Computed values

gaseous Ir(EtCp)(CO), name: carbonyl(ethylcyclopentadienyl)iridium
functional: ωB97M-V//ωB97X-D3(BJ)
remark: a ground state's spin is unsure
spin multiplicity of the ground state: 3

gaseous SnFI3, name: fluorotriiodotin
functional: ωB97M-V//ωB97X-D3(BJ)
remark: not checked against measurements; probably a little low, as the bonds to iodine come out too short
vertical electron affinity: 1.63 eV
anion vertical detachment energy: 3.25 eV

the gas-phase dissociative electron attachment e⁻ + Ga(tBu)3 → Ga(tBu)2⁻ + tBu
functional: r²SCAN-D4//ωB97X-D3(BJ)
remark: not checked against measurements
minimum energy thermochemically required for the reaction at 0 K: 1.11 eV

Ru(PF2)2(PF3)(a) → Ru(PF2)2(a) + PF3(a) on the ruthenium (0001) surface
functional: harmonic transition-state theory on optB88-vdW//rev-vdW-DF2
remark: the same calculation in rev-vdW-DF2 missed its lab check on barriers; a ligand is bound by another atom than usual
log10 k_fwd (s⁻¹) at 200 °C: 8.3
log10 k_fwd (s⁻¹) at 300 °C: 9.2
log10 k_fwd (s⁻¹) at 400 °C: 9.7

dissociation of adsorbed AlBrCl into AlCl* and Br* on Al-terminated Al3Ti(110)
functional: RPBE//rev-vdW-DF2
remark: this method puts whole depositions too far uphill
reaction energy E_rxn, non-interacting separate adsorbates: 0.21 eV

amorphous InGaZnO4 generated with a cooling rate of 3 K/ps, Ga atom (bonded to 5 O at 1.89 to 1.98 Å), defect-free, quenched sample 7
functional: r²SCAN with semicore states
remark: such values missed their lab check; a learned potential made the glass
⁷¹Ga quadrupole coupling constant (C_Q): -16.0 MHz

a-SiO2 (4.1 OH/nm²), reaction [C2H3O2]* + Ru(acac)2(CO)2 → [C2H3O2]Ru(acac)2(CO)* + CO (Ru(acac)2(CO)2 = bis(acetylacetonato)dicarbonylruthenium) at a full inhibitor layer of acetic acid (bound by AcOH + OH* → C2H3O2* + H2O; 3.4 per nm²), 1.45 nm² cell
functional: optB88-vdW//r²SCAN+rVV10
remark: not checked against measurements; an unconfirmed saddle; one patch of a glass that a learned potential made; the slab has a lower form
energy of the transition state with respect to the separated reactants: 1.01 eV

hexagonal wurtzite Zn0.67Mg0.33O with 8.33% anion-site Se doping, stress-free, one quasi-random Zn32Mg16O44Se4 cell
functional: DFT-r2SCAN
remark: not checked against measurements
c-axis longitudinal acoustic velocity with piezoelectric stiffening: 6.59 km/s